## CaVO2 (space group R-3m, no. 166)
r²SCAN+U, with HSE06's ε∞ results
total (electronic + ionic) dielectric constant: 10

## zinc-blende GeSi (space group F-43m, no. 216)
hybrid DFT (HSE06) results
theoretical minimum direct band gap: 2.50 eV
theoretical energy gap including spin-orbit interaction: 1.04 eV
density: 3.91 g/cm3
energy relative to competing phases: 18 meV/atom
experimental value: Si0.5Ge0.5 (alloy, amorphous): optical gap 1.43 eV (film, hydrogenated a-Si,Ge:H, about 50 at.% Ge, magnetron sputtered, Tauc plot)